compound & system & method & widest F–Al–N angle [deg] \\
\hline
gaseous AlF3(NCMe)⁺ & doublet, cation of: (acetonitrile)trifluoroaluminium & ωB97X-D3(BJ) & 112 \\